First-principles data

SCAN run on PbGe2Se2Te in P3m1 (remark: doubtful) finished: directionally averaged hole effective mass (harmonic mean) = 0.243 m₀
HSE06 hybrid DFT run on cubic double perovskite TaCrSr2O6, ↑↓↑↓ spin stacking of (111) planes finished: computed energy gap = 4.38 eV
PET-OMat-S (machine-learned potential) run on PbCdSe2 in P4/mmm finished: bulk modulus = 48 GPa
GFN1-xTB (tight binding) run on Ge4Si3C in R3m, +3% isotropic strain within the (11-20) plane finished: atomic volume = 21.2 Å3/atom
r2SCAN meta-GGA run on Ta4BaS6 in P4/mmm finished: ΔEf = -1.19 eV per atom
MACE-MPA-0 (machine-learned potential) run on In3Cd2ZnMn in C2/m finished: G_Hill = 14.84 GPa, VRH-averaged elastic modulus E = 40.18 GPa, νH = 0.354, isotropic aggregate VP = 3.040 km/s, shear sound speed (polycrystalline) = 1.447 km/s, Debye characteristic temperature from elastic data = 170.2 K
DFT (PBEsol) run on Sn3Cu3Au4Ni2 in P3m1 finished: ΔEf = 0.00 eV per atom
MS-B86bl run on Nb17O47 in P2/m finished: density of states within about 0.4 eV of the Fermi energy = 0.524 states/eV per atom
PBEsol+SOC run on AgHf2 in Cmmm finished: density of states within about 0.2 eV of the Fermi energy = 1.244 states/eV per atom
HSE06 hybrid DFT run on AuAg2Pd4 in Immm finished: computed energy gap = 0.00 eV
HSE03 run on Bi2NiMn6 in P-62m (remark: doubtful) finished: net spin moment = 0.05 μB per atom
r2SCAN meta-GGA run on CuCo2Ru2 in I4mm finished: net spin moment = 0.82 μB per atom
r2SCAN0 run on Hg2MgS3 in Cm, Cm site ordering finished: computed energy gap = 2.18 eV
DFT (PBEsol) run on Ni4PtCoPd6 in Amm2 finished: atomic volume = 13.0 Å3/atom
HSE06 hybrid DFT run on CoTlCl3 in P6_3/mmc, ↑↑↓↓ spin order finished: net spin moment = 0.00 μB per atom
MS-B86bl run on Mn3Ni5 in I4/mmm (remark: doubtful: it includes the strain energy of another functional's geometry) finished: ΔEf = -0.12 eV per atom